{"compound": "PtSSe", "space_group": "C2/m, #12", "system": "under biaxial strain of -1.2% in the (100) plane", "method": "r2SCAN+D3(BJ)", "calculated band gap [eV]": 0.84}
{"compound": "CoPtGe2Si2", "space_group": "R-3m", "method": "rev-vdW-DF2", "volume [Å³/atom]": 15.5}
{"compound": "BMgN2Na", "space_group": "I-4m2, #119", "method": "DFT-PBEsol", "hole mass (harmonic mean over directions) [m_e]": 1.424, "shear modulus (Hill average) [GPa]": 14.53, "Young's modulus (Hill average) [GPa]": 40.80, "elastic constant C11 [GPa]": 83.21, "elastic constant C12 [GPa]": 72.97}
{"compound": "AlLuS6Y2", "space_group": "R3, #146", "method": "DFT (r2SCAN)", "lowest optical phonon at the zone centre (negative if imaginary) [cm⁻¹]": 89.23, "mean electronic relative permittivity": 5.994, "long-wavelength refractive index (mean over directions)": 2.448, "birefringence (extraordinary less ordinary index)": -0.017}
{"compound": "CdMgS4Zn2", "space_group": "I-42m, #121", "system": "+1.5% strain along [110], no Poisson relaxation", "method": "hybrid DFT (HSE06)", "calculated band gap [eV]": 3.13}
{"compound": "AuBi3O6", "space_group": "P2/m", "method": "hybrid DFT (HSE06)", "lowest optical phonon at the zone centre (negative if imaginary) [cm⁻¹]": -30.48}
{"compound": "NaSr2InI2Br4", "space_group": "P1", "system": "at 0.5 GPa", "method": "DFT (LDA)", "volume [Å³/atom]": 34.8}
{"compound": "Al3AsP2", "space_group": "Imm2, #44", "system": "biaxially strained by +1.6% in the (001) plane, cell otherwise fixed", "method": "DD-r2SCANH", "calculated smallest direct gap [eV]": 2.549}
{"compound": "Na4NbO12Ta3", "space_group": "Im-3m, #229", "method": "DFT-PBEsol", "bulk modulus [GPa]": 203}
{"compound": "InSr4Zn", "space_group": "P4/mmm, #123", "method": "PBEsol+D3(BJ)", "density of states within about 0.2 eV of the Fermi level [states/eV per atom]": 0.817}
{"compound": "AlIrOsTi", "space_group": "F-43m, #216", "method": "DFT-PBEsol", "lowest optical phonon at the zone centre (negative if imaginary) [cm⁻¹]": 190.8}
{"compound": "4H-Ag", "space_group": "P6_3/mmc, #194", "system": "under biaxial strain of +1% in the (0001) plane", "method": "DFT (LDA)", "density of states within about 0.2 eV of the Fermi level [states/eV per atom]": 0.268, "mean Fermi velocity [10⁵ m/s]": 13.57, "mean in-plane stress, positive in tension [GPa]": 1.993}